Within r2SCAN+rVV10, the etch step (*Ge)2(*GeF)GeF + F(g) → (*Ge)2GeF2 + *GeF• (F• breaking the Ge-Ge dimer bond) on F-terminated Ge(100)-(2×1), one F per dimer atom (lateral cell area of 1.28 nm²) (remark: not checked against measurements) is found to have an E(product) − E(separated reactants) of -3.74 eV.

An ordered monolayer of the phosphonic acid C18H39O3P (R-PO(OH)2 → RPO3H* + H*, R = octadecyl, H* on a surface anion) on bare hexagonal La2O3(0001) (4.99 molecules per nm², 2 per cell) was studied in r2SCAN+rVV10 on rev-vdW-DF2 geometries (remark: this kind of calculation missed its lab check; such changes were mostly too negative; protons moved, so the layer isn't quite the equation's product; includes a rearrangement of the surface), where its ΔWF upon coating (vacuum-level offset, band bending not included) equals 0.31 eV.

The (Ag_Zn–S_O) defect complex in wurtzite zinc(II) oxide (ground-state configuration in each charge state) was studied in DD-r2SCAN (remark: its two charges lie on unlike sites or axes; not checked against measurements), where its (0/-) charge transition level above the VBM equals 1.96 eV, its ∂(ε(0/-1) − E_VBM)/∂P equals -3 meV/GPa and its ∂(E_CBM − ε(0/-1))/∂P equals 18 meV/GPa.

Within optB86b-vdW on r2SCAN geometries, Pdᵢ in tantalum disilicide (P6₂22, #180) (remark: not checked against measurements) is found to have a heat of solution of Pd from bulk palladium of 2.91 eV.

Cu_Hf in zircon-type hafnium orthosilicate (charge 0, spin 3/2, about Cs symmetry, nucleus: Hf with 8 O at 2.08 to 2.27 Å, 3.85 Å from the atom with the most spin) was studied in HSE06 (remark: a lower, rearranged state exists; the ground state is unsure), where its net unpaired spin inside the atomic Voronoi polyhedron equals -0.009 electrons and its Nd↑ − Nd↓ in the atom's PAW sphere equals -0.009 electrons.

a wurtzite GaN (0001) slab model (space group P63mc, 7 cation layers, no substrate) (2×2 surface cell, positive face with 3 OH⁻ added, negative face with 3 H⁺ added, 1 Y replacing Ga per 35 Å² cell, located in the middle layers) was studied in r2SCAN+rVV10 (remark: not checked against measurements), where its solution energy (taking up rock-salt YN and giving off wurtzite GaN) equals 2.070 eV per Y.

Within HSE06, C on O's site next to N on O's site in monoclinic ZrO2 (P21/c) (charge 0, spin 1/2, on the O site with 4 Zr at a mean 2.21 Å and the O site with 3 Zr at a mean 2.09 Å, about C1 symmetry, nucleus: O with 3 Zr at 2.06 to 2.14 Å, 4.95 Å from the atom with the most spin) (remark: this charge is never the stable one) is found to have an oxygen-17 hyperfine interaction tensor eigenvalue closest to zero of -9.11 MHz, a ¹⁷O principal hyperfine coupling constant (middle by magnitude) of -9.21 MHz, a principal component of A(¹⁷O) with the largest absolute value of -13.8 MHz and a core correction A1c to the ¹⁷O Fermi-contact hyperfine coupling of 1.03 MHz.

The band of the antisymmetric C-H stretch of CH3 bonded to Ir (2 modes per cell) at the reacting site before the step Me* + H* → CH4 (earlier: CH4 dissociates at a bond to H) on Ir(111) (clean) (lateral cell size 1.0 nm²) was studied in rev-vdW-DF2 (remark: such values missed their lab check in r2SCAN+rVV10), where its ω_harm (intensity-weighted mean) equals 3030 1/cm.

Within HSE06 on r2SCAN+rVV10 geometries, polar orthorhombic (Pca21) HfO2 with Sc on 6.25% of the cation sites and compensating vacancies on 1.56% of the O sites ((111) film at -1% biaxial strain, one quasi-random Hf30Sc2O63 cell, uniform polarization reversal with the polar and spacer layers swapping roles) (remark: not checked against measurements) is found to have a barrier height for polarization switching of 65.1 meV per formula unit.

Within r2SCAN+rVV10, one He atom in non-crystalline Ta₃N₅ (at rest in the deepest energy well of a single cell, centered 2.37 Å from the closest atom of the undisturbed matrix, with a closest contact of 2.45 Å between He and N) (remark: a learned potential made the glass) is found to have a highest harmonic eigenfrequency of the guest with the glass immobilised of 400 1/cm, an ω_harm of the guest (2nd highest mode, fixed host) of 270 1/cm and a rigid-host harmonic frequency ω of guest mode 3 (in descending order of frequency) of 190 1/cm.

The (Si_Ga–Nᵢ) defect complex in wurtzite gallium(III) nitride (P6₃mc, #186) (charge +1, Cs symmetry, local vibrational mode: the 3rd highest of 11, mainly a stretch of N-Si) was studied in r2SCAN, where its normalized kinetic energy distribution (KED) weight in the mode for a neighboring N atom 1.76 Å away from the defect's Si equals 0.64, its kinetic energy distribution (KED) fraction for the Si atom in the defect equals 0.24 and its vibration angle of the defect's Si atom with respect to the c-axis equals 71 deg.

Within r2SCAN, tantalum trialuminide (I4/mmm, #139) (D0₂₂ structure, equibiaxial tension in (100), normal direction relaxed) (remark: not checked against measurements; in r2SCAN an instability sets in before the peak) is found to have a theoretical strength σth under biaxial loading (first maximum of true stress vs. strain) of 16.7 GPa, an in-plane equibiaxial strain ΔL/L0 at the stress peak of 10 % and a σ_ideal/M_biaxial of 0.056.

solid Os(tfac)2(CO)2 (molecular crystal (hypothetical), prototype: Ru analogue, space group: P1̄, f.u. per primitive cell: 2, disorder: approximated by an ordered model) was studied in rev-vdW-DF2, where its frequency of the lowest optical mode at the Γ point equals 13 1/cm.

the cleavage of the Si–N bond of the silicon nitride cluster model SiF₃-N(SiH₃)₂ by HF in aqueous solution (4 additional explicit water molecules, 1 M etchant, associative pathway, not the lowest path found) was studied in PBE0-D3(BJ)/SMD//B3LYP-D4 (remark: this method missed its lab check; ωB97M-V's Si-N barriers are far below those from measured etch rates), where its maximum Gibbs energy rise from the reactants or any minimum to a later transition state at 25 °C equals 42.2 kJ mol⁻¹.

gaseous Ni(OH)(hfac) (name: (hexafluoroacetylacetonato)(hydroxo)nickel) was studied in ωB97X-D3(BJ), where its Ni Hirshfeld charge equals 0.47 e, its Hirshfeld charge on the OH ligand equals -0.22 e, its Hirshfeld charge of the hexafluoroacetylacetonato ligand equals -0.25 e, its Hirshfeld ρs(Ni) equals 1.64, its Hirshfeld spin density on the hydroxide ligand equals 0.24 and its Hirshfeld spin population of the hexafluoroacetylacetonate ligand equals 0.12.

Within LC-ωPBE-D3(BJ)/SMD//B3LYP-D4 with no outer waters, the aqueous conversion of [Y(SO4)2(H2O)7]⁻ (capped square antiprismatic, singlet, ligand bound by 2 sulfuryl O) to [Y(SO4)2(H2O)5]⁻ (capped trigonal prismatic, singlet, ligand bound by 2 sulfuryl O) (balanced by liquid water; ligand, in any protonation state: sulfate) (remark: not checked against measurements) is found to have a standard Gibbs free energy change at 25 °C of -22.9 kJ mol⁻¹.

Within r2SCAN ΔSCF, the (Ge_Si–Fᵢ) defect complex in 4H-silicon carbide (P6₃mc, #186) (4H polytype, charge -1, on the Si site with 4 C at 1.88 to 1.89 Å, atom: C with 3 Si at 1.83 to 1.93 Å, 1 Ge at 1.98 Å and 1 F at 2.27 Å, 2.0 Å from the defect) (remark: such values missed their lab check) is found to have a C 1s core-level shift relative to the same site in the perfect crystal of -0.57 eV, a ΔEB(C 1s) relative to the perfect-crystal C site average of -0.59 eV, an initial-state term of ΔEB(C 1s) (defective minus perfect crystal, same site) of -0.44 eV and a core-hole screening component of the carbon 1s XPS chemical shift vs. the same crystallographic site in the defect-free crystal of -0.13 eV.

The (Hf_Al–Si_Al) defect complex in alpha-aluminium oxide (charge +1, spin 1/2, about C3 symmetry, nucleus: Al with 6 O at 1.81 to 2.01 Å, 3.8 Å from the atom with the most spin, mean of 3 alike) was studied in DD-PBE0 on HSE06 geometries (remark: this charge is never the stable one; the isotropic part lacks core polarization), where its isotropic ²⁷Al HFCC equals 8.67 MHz and its ²⁷Al anisotropic hyperfine constant b (A∥ = a + 2b) equals 0.90 MHz.

Within LAK on r2SCAN geometries, an O atom (neighbours Ga at 1.82 Å (which has 4 O), Ga at 1.86 Å (4 O), Ga at 1.95 Å (6 O); 3.97 Å from the defect) at interstitial H (charge -1; as H on metal; nearest metals Ga at 1.5 Å, Ga at 2.5 Å, Ga at 2.8 Å, Ga at 3.2 Å and Ga at 3.4 Å) in amorphous Ga2O3 (remark: such values missed their lab check; a learned potential made the glass; usually not the lowest form at this charge) is found to have a ¹⁷O QCC (C_Q) of 5.30 MHz and an EFG tensor asymmetry of 0.38.

Within r2SCAN+rVV10, interstitial Li in ZnTe (F-43m) (remark: the guest may have taken a host atom's site; this charge state isn't settled) is found to have a Bader charge on Li for defect charge state q = -1 of 0.86 e.

The etch step (*CH2)Si(CH3)3 + H2O(g) → *CH3 + Si(CH3)3(OH)(g) (H2O breaking the last Si-C back bond) on α-cristobalite SiO2(101) with 4.9 single silanols per nm² (1.63 nm² cell) was studied in transition-state theory on HSE06-D3(BJ)//r2SCAN+rVV10 with a CCSD(T) cluster correction (remark: r2SCAN+rVV10 missed its lab check on barriers), where its base-10 logarithm of the reaction rate in s⁻¹ per unoccupied site, starting from the gaseous reactant at 1 Torr and 25 °C equals -28.2, its base-10 logarithm of the reaction rate in s⁻¹ per unoccupied site, starting from the gaseous reactant at 1 Torr and 250 °C equals -15.8, its base-10 logarithm of the reaction rate in s⁻¹ per unoccupied site, starting from the gaseous reactant at 1 Torr and 600 °C equals -9.1, its log₁₀[k(25 °C)/s⁻¹] for reaction from the adsorbed complex equals -26.7, its log₁₀[k(250 °C)/s⁻¹] for reaction from the adsorbed complex equals -10.3 and its log₁₀[k(600 °C)/s⁻¹] for reaction from the adsorbed complex equals -1.7.

Within r2SCAN, Cd diffusion by exchange with a vacancy in zirconium (P6₃/mmc, #194) (substituting for Zr, as a complex with a vacant Zr site) is found to have a μ(Cd) at the transition state of 0 Bohr magnetons, a relaxation volume at the saddle point of -10.8 Å3 and a minimum Cd-Zr distance at the transition state of 2.88 Å.

Within LAK on r2SCAN geometries, an O atom (bonded to 2 In and 2 Zn; 3.10 Å from the defect) at interstitial H (charge -1; as a hydroxyl; nearest metals Zn at 2.5 Å, In at 2.6 Å, Zn at 2.9 Å, In at 2.9 Å and Zn at 3.4 Å) in amorphous In-Ga-Zn oxide (In:Ga:Zn = 1:1:4) (remark: such values missed their lab check; a learned potential made the glass; metals trap two of the electrons, and in HSE06 such forms are almost never as stable as charge +1; includes a lasting rearrangement of the glass) is found to have a ¹⁷O QCC (C_Q) of 3.17 MHz.

Within DD-PBE0 on HSE06 geometries, Au on Si's site next to In on Si's site in diamond cubic Si (Fd-3m) (charge 0, spin 1, about C3v symmetry, nucleus: Si with 3 Si at 2.34 to 2.36 Å and 1 Au at 2.40 Å, 2.4 Å from the atom with the most spin, mean of 3 alike) (remark: the ground state is unsure; the isotropic part lacks core polarization) is found to have an isotropic hyperfine constant a(²⁹Si) of -30.8 MHz and a b(²⁹Si) (A∥ = a + 2b) of -13.3 MHz.